DFT results

Task: estimate the r2SCAN meta-GGA result for an O atom (bonded to 3 In; 3.70 Å from the defect) at interstitial H (charge +1; as a hydroxyl; nearest metals In at 2.3 Å, In at 2.6 Å, In at 2.7 Å, In at 2.7 Å and Ga at 3.0 Å) in amorphous mixed oxide of indium, gallium and zinc in the atomic proportions 2:2:1 (remark: not checked against measurements; a learned potential made the glass; includes a lasting rearrangement of the glass; without the cell's charged background, about 0.2 eV higher per unit of positive charge; with the core hole its sign may differ).
Answer: initial-state O 1s binding-energy shift (relative to its element's mean in the defect-free film) -0.39 eV and initial-state O 1s binding-energy shift (relative to the same atom without the defect) -0.18 eV

Q: What does r2SCAN meta-GGA give for an O vacancy holding one H (charge +1) in amorphous Ga-Zn-O with Ga:Zn = 1:5 (remark: not checked against measurements; a learned potential made the glass; without the cell's charged background, about 0.2 eV higher per unit of positive charge; with the core hole its sign may differ; some sites include a lasting rearrangement of the glass)?
A: The initial-state O 1s binding-energy shift (averaged over the O within 4 Å of the defect, relative to the same atoms without it, mean over 6 sites) is 0.10 eV, the initial-state O 1s binding-energy shift (averaged over the O within 4 Å of the defect, relative to the same atoms without it, lowest of 6 sites) is -0.10 eV and the initial-state O 1s binding-energy shift (averaged over the O within 4 Å of the defect, relative to the same atoms without it, highest of 6 sites) is 0.22 eV.